| Crystal | Symmetry | Case | Theory | Remark | Result |
|---|---|---|---|---|---|
| CaMnF6 | C2/m, no. 12 | - | r²SCAN+rVV10 | doubtful | hole effective mass mh* harmonically averaged over directions 5.824 m0 |
| Mg2Zn3SSe4 | R3m, no. 160 | - | DFT (PBEsol) | - | hole effective mass mh* harmonically averaged over directions 0.355 m0; Voigt–Reuss–Hill shear modulus 21.27 GPa; E_Hill 56.92 GPa; second-order elastic constant C11 93.48 GPa; second-order elastic constant C12 41.93 GPa |
| Rb2MgCdF6 | Fm-3m | - | BEEF-vdW | doubtful | hole effective mass mh* harmonically averaged over directions 2.764 m0 |
| RhTeBr | C2/m, no. 12 | freestanding sheet, 1-layer | HISS+SOC | doubtful | hole effective mass mh* harmonically averaged over directions 2.236 m0 |
| CdHg2S3 | Cmc21, no. 36 | - | LAK | - | hole effective mass mh* harmonically averaged over directions 0.236 m0 |
| Ba2CaF6 | Immm, no. 71 | - | DFT (PBEsol) | doubtful | hole effective mass mh* harmonically averaged over directions 3.938 m0 |
| RbZnP | P-6m2 | - | SG4 | - | hole effective mass mh* harmonically averaged over directions 0.235 m0 |
| ordered MgSe0.5Te0.5 | R-3m, no. 166 | - | SCAN | - | hole effective mass mh* harmonically averaged over directions 0.339 m0 |